Relaxed structures from a DFT study of these cases:
- C on O's site with added H near the interface of amorphous HfO2 on amorphous InGa3Zn2O8
- C on O's site near the interface of amorphous HfO2 on amorphous InGa3Zn2O8

They can include metastable forms and reference structures, such as a clean host or a free molecule. Learned potentials proposed many of the starting structures, and made any amorphous part.

A periodic cell (CGa30HHf40In10O159Zn20, charge +1), relaxed in r2SCAN:
261
Lattice="11 0 0 0 11 0 0 0 25.96" pbc="T T T"
Ga 0.905 4.822 0.195
O 0.642 1.274 0.4
Ga 1.856 9.294 0.571
O 4.553 5.692 0.7
O 0.668 7.906 0.722
O 4.341 10.954 0.67
O 10.274 5.785 0.928
O 3.519 8.424 0.913
Zn 4.791 1.867 0.996
In 9.759 2.401 1.122
O 7.671 9.923 1.327
Zn 7.286 0.825 1.721
O 1.858 5.464 1.689
O 7.233 5.843 1.666
Zn 7.12 7.934 1.818
In 9.775 9.816 1.858
O 1.026 10.29 1.931
Ga 1.421 1.248 2.146
O 6.242 2.596 2.135
Zn 5.76 4.553 2.075
Ga 4.544 9.751 2.116
O 3.176 1.989 2.176
Ga 0.523 6.741 2.256
O 9.113 7.776 2.31
O 0.604 2.989 2.398
O 9.332 0.833 2.5
Ga 8.921 5.55 2.529
In 3.486 6.745 2.47
O 8.896 3.676 2.565
Zn 2.672 3.806 2.699
O 5.267 8.049 2.86
O 5.791 0.04 3.016
O 1.717 7.828 3.14
O 4.28 4.898 3.358
O 10.608 5.755 3.545
O 3.348 10.14 3.461
Zn 7.564 2.813 3.649
Zn 4.068 0.979 3.718
Ga 1.51 9.628 3.741
Ga 0.214 4.042 3.9
O 10.326 9.633 4.005
O 1.198 0.723 4.056
O 8.172 6.049 4.248
In 10.113 0.793 4.529
In 9.098 7.927 4.482
Ga 6.782 10.643 4.499
O 1.95 4.252 4.551
Ga 5.482 7.869 4.718
O 7.14 8.872 4.675
O 3.493 6.895 4.88
O 8.049 0.98 4.952
O 10.283 2.96 5.056
O 6.611 3.553 5.093
Ga 3.512 5.044 5.157
O 3.714 1.941 5.28
Ga 7.247 5.178 5.541
O 1.652 9.301 5.596
O 5.92 6.419 5.719
O 5.921 0.235 6.009
In 1.929 1.221 6.026
Zn 5.097 2.871 6.186
Ga 2.8 8.02 6.152
O 4.616 8.693 6.335
O 9.778 7.893 6.439
O 10.856 0.322 6.554
Zn 0.044 9.315 6.684
Ga 7.515 1.108 6.799
Ga 10.484 3.408 6.829
O 4.098 4.503 6.825
Ga 4.777 10.373 7.129
O 8.002 5.185 7.242
O 1.091 2.635 7.326
O 10.595 5.158 7.309
Zn 5.725 7.239 7.411
O 3.062 10.996 7.397
O 6.362 2.324 7.593
O 9.137 2.301 7.582
Ga 9.156 6.622 7.611
O 2.065 7.481 7.748
O 8.372 10.76 7.821
Ga 10.001 0.627 8.24
O 7.45 7.666 8.232
Zn 0.968 5.922 8.302
O 5.812 10.415 8.634
In 7.74 3.612 8.687
Ga 4.264 4.687 8.74
O 0.396 9.878 8.673
O 4.567 6.677 8.84
Ga 7.469 9.426 8.873
Ga 2.226 10.342 8.911
Zn 1.846 2.674 9.011
Zn 5.528 1.526 9.192
O 3.83 2.899 9.166
O 10.232 6.96 9.193
O 6.055 4.661 9.494
Ga 2.901 7.409 9.495
O 2.413 5.501 9.623
O 3.495 9.198 9.604
O 2.027 0.799 9.97
Ga 10.732 8.737 10.025
O 9.998 1.043 10.09
O 7.272 1.986 10.106
In 6.284 6.644 10.212
O 8.954 9.383 10.175
O 9.024 4.143 10.315
O 6.424 8.839 10.513
Ga 9.587 5.878 10.616
O 1.348 7.896 10.613
Ga 4.875 9.921 10.714
O 4.905 0.747 10.819
O 1.234 3.161 10.768
Ga 8.38 0.807 11.024
O 8.169 6.868 11.136
Zn 0.617 0.491 11.194
In 3.38 2.058 11.216
Ga 1.922 4.842 11.419
Zn 7.164 3.268 11.592
O 0.034 5.35 11.614
Ga 7.943 8.76 11.713
In 10.297 3.115 11.83
O 3.594 4.065 11.779
O 4.846 6.777 11.759
O 0.133 9.696 11.89
O 7.768 10.599 12.283
O 4.478 9.461 12.437
O 8.392 1.975 12.534
Ga 1.119 8.097 12.5
Ga 4.809 5.14 12.587
H 7.241 5.504 12.55
O 0.046 1.395 12.848
C 6.649 4.63 12.837
O 2.811 1.003 12.92
O 2.071 6.378 12.867
Zn 5.553 8.046 13.15
O 10.523 7.453 13.302
O 1.311 3.787 13.38
O 7.468 8.167 13.387
Zn 10.437 10.529 13.49
O 9.656 4.161 13.601
Hf 0.175 5.533 13.736
Zn 3.342 10.264 13.651
Hf 7.523 0.797 14.107
Hf 1.619 2.013 14.137
O 2.015 8.663 14.115
O 6.906 4.405 14.235
O 4.196 5.234 14.445
Zn 8.871 7.558 14.484
O 5.832 1.962 14.819
Hf 3.065 6.955 14.771
O 9.053 10.72 14.833
O 0.668 0.033 15.046
O 4.894 7.891 14.993
O 6.211 10.523 15.219
O 8.604 2.142 15.349
O 9.754 5.952 15.312
O 3.347 2.478 15.377
Hf 5.219 3.814 15.422
Hf 8.638 4.163 15.353
O 1.444 5.77 15.393
O 3.229 10.566 15.56
O 0.704 2.416 15.985
Hf 4.743 0.709 16.192
Hf 10.131 1.033 16.151
Hf 1.455 9.522 16.241
O 7.873 7.75 16.262
Hf 6.151 8.841 16.352
O 6.93 4.551 16.611
O 2.71 7.83 16.611
O 10.88 7.97 16.673
Hf 0.13 5.942 16.904
O 9.912 4.245 17.055
Hf 2.326 2.964 17.176
O 4.393 3.878 17.266
O 10.405 10.399 17.361
O 6.105 1.334 17.635
O 5.425 7.365 17.715
Hf 9.179 8.602 17.716
O 4.947 9.912 17.683
O 3.596 1.53 17.858
O 1.647 4.706 17.932
O 7.581 9.824 17.879
O 9.617 1.719 18.003
Hf 6.781 5.967 18.003
O 2.184 10.047 17.981
Hf 3.567 8.238 18.438
O 1.24 1.993 18.653
O 8.389 6.904 18.735
Hf 5.308 2.839 18.858
Hf 10.444 3.441 18.894
O 10.782 5.864 18.933
O 1.653 7.701 19.178
Hf 6.526 0.046 19.263
Hf 10.1 0.21 19.325
Hf 2.754 0.481 19.411
O 5.994 4.84 19.358
O 3.716 6.376 19.529
O 10.11 8.937 19.489
O 8.856 4.332 19.841
O 6.996 2.177 19.857
Hf 1.727 5.741 19.859
O 4.746 0.979 20.026
O 3.439 9.52 20.12
O 0.865 10.86 20.267
O 8.351 10.89 20.256
O 4.167 3.418 20.423
O 10.009 1.974 20.491
O 0.722 3.971 20.466
Hf 9.474 6.231 20.459
Hf 0.902 8.84 20.655
O 6.215 9.691 20.9
Hf 4.656 5.311 21.125
O 2.47 1.587 21.205
Hf 7.786 3.276 21.345
O 0.315 6.827 21.298
O 8.234 7.572 21.371
Hf 0.653 2.239 21.59
O 2.622 5.624 21.7
Hf 8.146 9.55 21.837
O 6.597 4.857 21.857
O 5.317 7.142 21.935
Hf 4.459 9.059 21.885
O 10.304 9.499 21.981
Hf 4.299 2.021 22.058
O 9.045 5.244 22.24
O 2.329 8.443 22.15
O 6.311 2.163 22.516
O 4.328 10.963 22.552
O 4.239 3.986 22.886
Hf 7.205 6.572 22.877
O 8.771 2.685 23.034
Hf 1.672 6.754 23.093
O 0.523 3.414 23.192
O 0.485 0.882 23.268
O 7.192 8.62 23.459
O 8.683 10.672 23.532
Hf 10.687 10.134 23.819
Hf 9.68 4.313 23.939
O 0.328 8.177 23.956
O 4.334 8.891 24.028
O 3.222 1.69 24.053
Hf 7.159 2.13 24.431
O 5.845 5.915 24.425
O 3.151 6.339 24.386
O 0.347 5.748 24.49
O 8.614 6.375 24.515
Hf 3.956 10.827 24.584
O 6.109 0.254 24.697
Hf 1.314 2.141 24.707
Hf 4.177 4.436 24.803
O 1.959 10.248 24.974
O 8.061 3.855 25.122
Hf 7.505 9.887 25.163
O 5.45 2.956 25.389
Hf 10.214 7.308 25.394
Hf 4.679 7.414 25.367
O 2.37 3.794 25.494
O 10.718 3.451 25.564
O 9.617 9.337 25.556
Zn 7.259 5.471 25.769
O 8.258 1.206 25.908
O 6.391 8.258 25.941

A periodic cell (CGa30HHf40In10O159Zn20, charge +2, net moment 1 μB), relaxed in r2SCAN:
261
Lattice="11 0 0 0 11 0 0 0 25.96" pbc="T T T"
O 6.305 8.411 0.031
Ga 0.874 4.844 0.198
O 0.617 1.323 0.375
Ga 1.818 9.355 0.554
O 4.529 5.745 0.744
O 4.293 10.989 0.66
O 0.485 8.102 0.867
O 3.452 8.457 0.907
Zn 4.765 1.895 0.974
O 10.283 5.843 0.958
In 9.741 2.429 1.089
O 7.687 9.967 1.327
Zn 7.265 0.856 1.714
O 1.847 5.515 1.676
O 7.192 5.865 1.7
Zn 7.094 7.952 1.77
In 9.832 9.799 1.811
O 1.086 10.381 1.945
Ga 1.419 1.302 2.12
O 6.235 2.611 2.136
Zn 5.724 4.57 2.083
Ga 4.513 9.771 2.085
O 3.171 2.033 2.173
Ga 0.54 6.778 2.278
O 8.993 7.804 2.317
O 0.601 3.039 2.377
O 9.333 0.835 2.455
O 8.902 3.718 2.543
Ga 8.914 5.602 2.516
In 3.491 6.763 2.465
Zn 2.649 3.845 2.702
O 5.252 8.082 2.846
O 5.8 0.066 2.97
O 1.744 7.863 3.154
O 4.261 4.895 3.379
O 3.387 10.163 3.496
Zn 7.577 2.851 3.629
O 10.601 5.811 3.558
Zn 4.072 1.017 3.693
Ga 1.541 9.669 3.732
Ga 0.185 4.079 3.881
O 10.327 9.629 3.967
O 1.192 0.759 4.06
O 8.184 6.057 4.262
In 10.104 0.792 4.491
In 9.063 7.955 4.482
Ga 6.763 10.65 4.465
O 1.915 4.277 4.566
Ga 5.454 7.888 4.704
O 7.109 8.886 4.691
O 8.037 0.979 4.919
O 3.482 6.9 4.872
O 10.252 2.971 5.015
O 6.618 3.559 5.086
Ga 3.486 5.053 5.167
O 3.701 1.967 5.261
Ga 7.22 5.198 5.517
O 1.644 9.329 5.596
O 5.896 6.432 5.698
O 5.894 0.234 5.978
In 1.923 1.234 6.013
Zn 5.078 2.903 6.147
Ga 2.768 8.021 6.125
O 4.587 8.684 6.346
O 9.745 7.907 6.444
O 10.829 0.332 6.536
Zn 0.02 9.326 6.655
Ga 7.487 1.105 6.753
Ga 10.475 3.394 6.783
O 4.101 4.528 6.845
Ga 4.748 10.376 7.098
O 7.936 5.216 7.244
O 1.084 2.655 7.305
O 10.539 5.135 7.311
O 3.05 0.024 7.403
Zn 5.668 7.219 7.398
O 6.33 2.33 7.544
O 9.119 2.298 7.54
Ga 9.137 6.62 7.604
O 2.059 7.424 7.714
O 8.333 10.758 7.784
Ga 9.967 0.611 8.212
O 7.403 7.646 8.236
Zn 0.94 5.886 8.281
In 7.742 3.607 8.59
O 0.385 9.852 8.639
O 5.776 10.411 8.619
Ga 4.215 4.663 8.775
Ga 7.455 9.424 8.841
O 4.579 6.624 8.887
Ga 2.199 10.339 8.897
Zn 1.751 2.669 9.022
Zn 5.479 1.52 9.124
O 3.789 2.866 9.134
O 10.209 6.922 9.193
Ga 2.867 7.387 9.453
O 6.065 4.577 9.641
O 2.387 5.471 9.615
O 3.475 9.177 9.57
O 1.962 0.778 9.974
O 7.226 1.982 9.981
Ga 10.721 8.721 9.995
O 9.961 1.03 10.053
O 8.945 9.351 10.113
In 6.35 6.649 10.174
O 8.899 4.143 10.366
O 6.436 8.844 10.489
Ga 9.566 5.862 10.634
O 1.337 7.872 10.58
Ga 4.886 9.916 10.633
O 4.889 0.746 10.774
O 1.196 3.153 10.786
Ga 8.339 0.898 10.972
Zn 0.539 0.497 11.21
In 3.334 2.038 11.154
O 8.169 6.858 11.179
Zn 7.139 3.423 11.315
Ga 1.874 4.835 11.448
O 3.603 4.05 11.718
O 10.961 5.316 11.673
Ga 7.973 8.804 11.675
O 5.055 6.744 11.842
O 0.07 9.644 11.837
In 10.268 3.147 12.009
O 7.773 10.68 12.215
O 8.252 2.146 12.44
O 4.531 9.471 12.384
Ga 4.801 5.101 12.53
Ga 1.116 8.081 12.469
O 2.076 6.359 12.785
O 2.843 1.036 12.892
O 0.016 1.347 12.906
C 6.629 4.465 12.896
H 7.441 5.098 13.238
Zn 5.667 8.121 13.154
O 1.281 3.797 13.34
O 10.57 7.447 13.387
O 7.573 8.229 13.364
Zn 10.288 10.438 13.431
Zn 3.38 10.281 13.591
O 9.644 4.201 13.777
Hf 0.174 5.54 13.848
O 2.114 8.662 14.01
Hf 7.394 0.863 14.073
Hf 1.715 2.073 14.132
O 4.246 5.268 14.311
Zn 8.985 7.606 14.549
Hf 3.12 6.956 14.662
O 8.82 10.687 14.732
O 5.703 1.984 14.819
O 4.899 7.922 14.923
O 0.294 10.545 15.084
O 6.118 10.534 15.206
O 8.518 2.134 15.296
O 1.589 5.739 15.318
Hf 5.18 3.837 15.361
O 3.032 10.828 15.424
O 3.152 2.856 15.491
O 6.984 4.849 15.65
O 9.958 5.937 15.581
Hf 8.89 4.132 15.739
O 0.645 1.941 15.832
Hf 9.943 0.818 16.085
O 7.982 7.874 16.161
Hf 1.506 9.436 16.165
Hf 4.699 0.617 16.263
Hf 6.165 8.765 16.363
O 2.687 7.703 16.562
O 10.93 8.072 16.759
O 10.902 4.041 16.955
Hf 0.563 6.138 17.034
Hf 1.847 2.975 17.2
O 5.132 4.06 17.283
O 4.744 9.829 17.482
O 9.985 10.382 17.531
O 5.46 7.23 17.593
O 6.021 1.226 17.681
O 8.388 4.302 17.703
Hf 9.072 8.494 17.806
O 3.48 1.778 17.867
O 9.538 1.844 17.86
Hf 6.77 5.594 17.889
O 2.078 10.091 17.908
O 2.101 4.845 17.981
O 7.348 9.627 17.976
Hf 3.632 8.096 18.405
O 1.032 1.782 18.648
O 8.166 6.832 18.721
Hf 5.241 2.785 18.903
Hf 10.041 3.649 18.859
O 10.711 5.757 18.88
O 1.66 7.548 19.026
Hf 10.148 0.469 19.241
Hf 6.534 0.016 19.317
Hf 2.68 0.473 19.343
O 6.119 4.703 19.536
O 3.828 6.418 19.631
O 10.096 8.4 19.583
O 6.952 2.085 19.858
Hf 1.777 5.645 19.907
O 4.657 0.939 20.002
O 3.428 9.439 20.018
O 8.443 10.812 20.137
O 8.847 4.513 20.244
O 0.799 10.752 20.202
O 0.723 3.927 20.306
O 9.864 2.103 20.462
O 4.134 3.44 20.467
Hf 9.44 6.474 20.456
Hf 0.897 8.751 20.543
O 6.197 9.792 20.967
O 2.364 1.59 21.145
Hf 4.721 5.334 21.199
Hf 7.61 3.304 21.314
O 0.389 6.766 21.286
O 8.065 7.686 21.346
Hf 0.567 2.329 21.516
O 2.657 5.604 21.74
Hf 4.402 9.058 21.849
Hf 8.149 9.629 21.832
Hf 4.185 2.02 22.048
O 6.613 4.913 22.044
O 5.299 7.194 22.003
O 10.293 9.45 21.971
O 2.305 8.439 22.096
O 6.204 2.163 22.524
O 9.115 5.683 22.468
O 4.223 10.965 22.526
O 4.219 3.99 22.925
O 8.684 2.818 22.96
Hf 7.24 6.678 22.958
O 0.468 3.488 23.131
Hf 1.645 6.773 23.077
O 0.435 0.945 23.228
O 7.209 8.72 23.507
O 8.695 10.774 23.503
Hf 10.7 10.163 23.771
Hf 9.656 4.379 23.888
O 3.169 1.716 24.031
O 0.367 8.211 23.995
O 4.289 8.92 24.015
Hf 7.09 2.203 24.403
O 3.11 6.372 24.419
O 0.322 5.793 24.518
O 5.802 5.98 24.482
Hf 3.921 10.854 24.557
O 6.068 0.315 24.677
Hf 1.262 2.183 24.664
O 8.49 6.568 24.736
Hf 4.136 4.491 24.81
O 1.914 10.292 24.951
O 8.046 3.904 25.104
Hf 7.51 9.98 25.13
O 5.425 3.011 25.408
Hf 10.201 7.353 25.4
Hf 4.638 7.463 25.359
O 10.68 3.497 25.535
O 2.333 3.819 25.486
O 9.606 9.421 25.518
Zn 7.208 5.469 25.804
O 8.183 1.242 25.908

A periodic cell (CGa30HHf40In10O159Zn20, charge +1), relaxed in r2SCAN:
261
Lattice="11 0 0 0 11 0 0 0 25.96" pbc="T T T"
O 6.266 8.434 0.013
Ga 0.858 4.856 0.198
O 0.622 1.338 0.375
Ga 1.805 9.372 0.553
O 4.5 5.754 0.743
O 4.271 10.997 0.665
O 0.51 8.085 0.838
O 10.268 5.843 0.943
O 3.435 8.47 0.923
Zn 4.77 1.894 0.99
In 9.733 2.451 1.089
O 7.703 9.979 1.317
Zn 7.286 0.866 1.713
O 1.822 5.529 1.682
O 7.168 5.875 1.698
Zn 7.076 7.986 1.775
In 9.794 9.825 1.813
O 1.046 10.386 1.938
Ga 1.402 1.31 2.124
O 6.221 2.624 2.142
Zn 5.712 4.58 2.081
Ga 4.497 9.779 2.096
O 3.156 2.039 2.174
Ga 0.499 6.793 2.275
O 9.028 7.795 2.316
O 0.588 3.054 2.366
O 9.344 0.871 2.461
O 8.889 3.734 2.548
Ga 8.883 5.62 2.513
In 3.459 6.776 2.474
Zn 2.625 3.853 2.689
O 5.229 8.082 2.861
O 5.766 0.063 2.973
O 1.699 7.868 3.174
O 4.239 4.897 3.373
O 3.347 10.176 3.487
Zn 7.553 2.867 3.625
O 10.571 5.815 3.559
Zn 4.055 1.024 3.698
Ga 1.505 9.682 3.726
Ga 0.153 4.085 3.872
O 10.312 9.651 3.979
O 1.175 0.777 4.058
O 8.138 6.072 4.258
In 10.084 0.806 4.489
In 9.059 7.955 4.463
Ga 6.739 10.643 4.452
O 1.885 4.277 4.558
Ga 5.462 7.87 4.712
O 7.103 8.883 4.686
O 8.011 0.972 4.912
O 3.476 6.897 4.857
O 10.226 2.966 5.004
O 6.606 3.555 5.106
Ga 3.458 5.044 5.151
O 3.691 1.994 5.258
Ga 7.208 5.197 5.531
O 1.634 9.359 5.594
O 5.882 6.43 5.742
O 5.869 0.218 5.972
In 1.914 1.255 6.004
Ga 2.756 8.038 6.084
Zn 5.069 2.904 6.176
O 4.569 8.685 6.343
O 9.739 7.915 6.424
O 10.818 0.345 6.542
Zn 10.999 9.343 6.633
Ga 7.456 1.091 6.737
Ga 10.441 3.389 6.771
O 4.057 4.537 6.837
Ga 4.743 10.37 7.117
O 7.998 5.171 7.217
O 10.574 5.151 7.199
O 1.059 2.667 7.3
O 3.05 0.051 7.399
Zn 5.6 7.225 7.433
O 9.096 2.293 7.54
O 6.31 2.283 7.57
Ga 9.172 6.587 7.554
O 2.054 7.418 7.667
O 8.314 10.748 7.758
Ga 9.929 0.613 8.206
Zn 0.971 5.855 8.182
O 7.4 7.616 8.201
In 7.716 3.589 8.61
O 0.371 9.839 8.631
O 5.784 10.341 8.629
Ga 4.212 4.668 8.75
Ga 7.456 9.391 8.811
Ga 2.175 10.361 8.869
Zn 1.735 2.693 9.013
O 4.546 6.688 8.981
O 3.762 2.863 9.139
O 10.257 6.898 9.134
Zn 5.468 1.54 9.188
O 6.036 4.655 9.389
Ga 2.821 7.407 9.409
O 3.426 9.19 9.54
O 2.36 5.457 9.56
O 1.888 0.778 9.962
O 9.882 1.028 10.049
Ga 10.702 8.68 9.958
O 7.137 2.138 10.114
In 6.466 6.591 10.093
O 8.94 9.356 10.067
O 9.014 4.133 10.291
O 6.427 8.75 10.5
Ga 9.641 5.844 10.597
O 1.321 7.84 10.573
Ga 4.873 9.827 10.622
O 4.827 0.649 10.763
O 1.169 3.151 10.788
Ga 8.257 0.981 10.99
In 3.284 1.963 11.135
O 8.283 6.898 11.099
Zn 0.443 0.431 11.156
Ga 1.858 4.857 11.369
Zn 7.332 3.645 11.483
O 3.539 4.013 11.635
Ga 7.999 8.815 11.641
O 0 5.311 11.7
O 0.03 9.59 11.827
In 10.316 3.111 12.034
O 5.726 6.236 12.092
O 7.688 10.704 12.178
O 4.455 9.161 12.312
O 8.317 2.159 12.489
Ga 1.126 8.043 12.46
C 6.555 5.014 12.592
Ga 4.686 4.724 12.748
O 2.148 6.33 12.762
O 2.934 0.975 12.919
O 0.075 1.292 12.889
Zn 5.782 8.049 13.186
O 7.67 8.26 13.344
O 1.319 3.716 13.42
O 10.625 7.402 13.417
Zn 10.316 10.393 13.441
H 7.115 5.335 13.461
Zn 3.46 10.179 13.548
O 9.676 4.178 13.8
Hf 0.216 5.493 13.863
O 2.102 8.641 14.005
Hf 7.426 0.867 14.059
Hf 1.727 1.956 14.143
O 4.144 5.205 14.444
Zn 9.011 7.57 14.547
Hf 3.137 6.976 14.679
O 8.855 10.692 14.72
O 5.769 2.027 14.802
O 4.945 7.883 14.922
O 0.354 10.59 15.067
O 6.102 10.56 15.193
O 8.544 2.133 15.317
O 1.602 5.762 15.338
Hf 5.238 3.85 15.433
O 3.099 10.731 15.403
O 3.251 2.672 15.533
O 9.967 5.93 15.589
O 7.01 4.852 15.689
Hf 8.925 4.122 15.768
O 0.668 1.94 15.862
Hf 9.963 0.821 16.093
O 7.985 7.887 16.15
Hf 4.672 0.704 16.214
Hf 1.522 9.438 16.17
Hf 6.171 8.803 16.381
O 2.733 7.734 16.567
O 10.947 8.066 16.749
O 10.9 4.036 16.96
Hf 0.559 6.126 17.044
Hf 1.867 2.957 17.215
O 5.123 4.088 17.339
O 4.781 9.851 17.547
O 10.019 10.375 17.519
O 5.486 7.245 17.61
O 6.007 1.249 17.653
O 8.402 4.298 17.732
Hf 9.091 8.491 17.79
O 3.484 1.783 17.907
O 9.547 1.835 17.869
Hf 6.79 5.598 17.922
O 7.384 9.644 17.95
O 2.08 10.118 17.899
O 2.103 4.838 17.98
Hf 3.658 8.104 18.418
O 1.04 1.805 18.66
O 8.183 6.839 18.724
Hf 5.245 2.78 18.929
Hf 10.059 3.642 18.882
O 10.718 5.755 18.89
O 1.675 7.55 19.019
Hf 10.133 0.452 19.25
Hf 6.51 0.005 19.285
Hf 2.691 0.471 19.358
O 6.157 4.689 19.573
O 3.843 6.414 19.632
O 10.111 8.407 19.57
O 6.956 2.074 19.85
Hf 1.787 5.649 19.91
O 4.665 0.937 20.008
O 3.4 9.445 20.032
O 8.424 10.808 20.12
O 0.8 10.761 20.201
O 0.736 3.93 20.317
O 8.876 4.516 20.277
O 9.88 2.092 20.457
O 4.14 3.447 20.485
Hf 9.448 6.487 20.475
Hf 0.911 8.758 20.54
O 6.179 9.784 20.935
O 2.377 1.586 21.152
Hf 4.721 5.342 21.227
Hf 7.584 3.321 21.306
O 0.396 6.775 21.278
O 8.061 7.697 21.343
Hf 0.577 2.317 21.516
O 2.657 5.615 21.743
Hf 8.13 9.641 21.83
Hf 4.397 9.069 21.866
O 5.288 7.205 22.006
O 10.282 9.462 21.953
Hf 4.189 2.032 22.074
O 6.614 4.932 22.067
O 2.303 8.448 22.099
O 6.204 2.173 22.52
O 9.122 5.728 22.495
O 4.241 10.978 22.536
O 8.687 2.829 22.931
O 4.218 4.003 22.939
Hf 7.233 6.708 22.978
O 0.481 3.489 23.121
Hf 1.641 6.782 23.087
O 0.434 0.952 23.225
O 7.166 8.754 23.484
O 8.69 10.775 23.497
Hf 10.686 10.17 23.761
Hf 9.669 4.371 23.862
O 3.172 1.724 24.034
O 0.356 8.22 23.976
O 4.258 8.928 24.017
Hf 7.096 2.229 24.415
O 3.095 6.377 24.417
O 0.309 5.8 24.508
O 5.784 5.997 24.485
Hf 3.924 10.861 24.571
O 6.068 0.334 24.697
Hf 1.264 2.188 24.669
Hf 4.133 4.508 24.831
O 8.45 6.664 24.754
O 1.908 10.309 24.95
O 8.038 3.96 25.056
Hf 7.501 9.986 25.153
O 5.423 3.026 25.417
Hf 10.197 7.369 25.396
Hf 4.626 7.479 25.376
O 10.673 3.502 25.521
O 2.323 3.83 25.49
O 9.616 9.438 25.507
Zn 7.209 5.509 25.803
O 8.207 1.301 25.88
